compound  symmetry  system  functional  energy relative to the unstrained cell [meV/atom]  mean in-plane stress, positive in tension [GPa]
Ba2AuN  Cmcm  -1% biaxial strain in the (001) plane  r2SCAN meta-GGA  1.445  -0.807
tetragonal Ga2AlAs3  I-4m2  +1.2% biaxial strain in the (001) plane  PET-OMat-S (machine-learned potential)  2.244  1.225
rhombohedral RbKCl2F12  R-3  +2% biaxial strain in the (11-20) plane, other dimensions held  r2SCAN meta-GGA  0.209  0.876
monoclinic Ba3SrPd4Te4  C2  +0.75% biaxial strain in the (010) plane  DFT (PBEsol)  0.745  0.686